First-principles data

At the r²SCAN + T-matrix and Boltzmann transport level, Er incorporated on the Si sublattice (ErSi) in β-Si₃N₄ (P6₃/m) (defect charge -1, conc. 1E20 cm-3, w/o free-carrier scattering, directional avg.) (remark: this method missed its lab check on dopants that give free carriers; the defect's scattering is probably a little low; this method makes the pure crystal's conductivity far too high) shows a defect contribution to the thermal resistivity at 300 K of 15 m K/kW.